Calculated properties

We ran r²SCAN+rVV10 on In1 S4 Tl2 U1 [No. 10] and found that its states at Fermi level with spin-orbit coupling is 0.30 per eV per atom.

When Bi4 Cu3 La3 [No. 220] is calculated with r²SCAN+rVV10 shifted to the HSE06 gap, the refractive index at long wavelengths is 4.88, the electronic permittivity is 23.8, the refractive index at 589 nm is 4.61, the onset of direct absorption at 1 per μm is 0.77 eV, the calculated onset above band gap is 0.23 eV and the onset of direct absorption at 10 per μm is 1.21 eV.

When Mn4 Rh1 V5 [No. 123] is calculated with r2SCAN, the elastic constant (C11) is 207 GPa, the elastic constant (C12) is 57.5 GPa, the elastic constant (C13) is 67.4 GPa, the elastic constant (C33) is 182 GPa, the elastic constant (C44) is 93.4 GPa and the elastic constant (C66) is 86.4 GPa.

We ran r2SCAN on Ag1 Co2 Y2 [No. 65] and found that its mean Bader charge (Y) is 1.61 e, its mean Bader charge (Co) is -1.00 e and its mean Bader charge (Ag) is -1.22 e.

When Hf3 Mg1 N1 [No. 63] is calculated with r2SCAN, the plasma frequency is 3.18 eV, the rms Fermi velocity is 3.65 ×10⁵ m/s, the resistivity times mean free path is 18.8 ×10⁻¹⁶ Ω m², the lowest plasma frequency is 1.82 eV, the highest plasma frequency is 4.44 eV and the resistivity times mean free path along best axis is 10.3 ×10⁻¹⁶ Ω m².

When Ba1 Ca3 N12 O6 Si10 [No. 1] is calculated with r2SCAN, the elastic constant (C44) is 30.2 GPa, the elastic constant (C55) is 57.8 GPa, the elastic constant (C66) is 127 GPa, the elastic constant (C14) is -12.7 GPa, the elastic constant (C15) is -14.8 GPa and the elastic constant (C16) is 9.7 GPa.

When Pb2SBr2 [Cmcm] is calculated with r²SCAN+rVV10 shifted to the HSE06 gap, the refractive index at long wavelengths is 2.52, the electronic permittivity is 6.33, the refractive index at 589 nm is 2.72, the birefringence at long wavelengths is 0.054, the birefringence at 589 nm is 0.034 and the onset of direct absorption at 1 per μm is 2.81 eV.

When Ba1 Ge2 Mg2 Sr1 [No. 99] is calculated with r2SCAN, the resistivity times mean free path along worst axis is 658 ×10⁻¹⁶ Ω m².

When Au3 Cu1 Pt1 [No. 15] is calculated with r2SCAN, the states at Fermi level with spin-orbit coupling is 0.35 per eV per atom.

When Ba1 Cr2 Mn1 O8 [No. 164] is calculated with r²SCAN+U, the Curie Weiss temperature is 23 K.

When S2 Te2 Y3 [No. 12] is calculated with r²SCAN+rVV10, the states at Fermi level with spin-orbit coupling is 0.26 per eV per atom.

We ran r2SCAN on Au1 Pt2 Zn7 [No. 156] and found that its colour CIELAB (L*) is 91, its colour CIELAB (a*) is 0.00, its colour CIELAB (b*) is 15 and its colour CIELAB (C*) is 15.